Calculated properties

Compound  Symmetry  System  Functional  Remark  Average residual resistivity per at.% over crystal directions, dilute limit [μΩ cm per at.%]
TiSi2  Fddd  Ag incorporated on the Si sublattice (AgSi), with a the shortest axis and c the longest  RPBE + defect scattering theory  not checked against measurements  21.4